Calculated properties

LDA run on Ga7AlAs7Sb in R3m, neutral Sb-on-Ga antisite (site 3 of 7), 48-atom cell, from the pure elements (remark: doubtful: it includes the strain energy of another functional's geometry) finished: formation enthalpy = 2.19 eV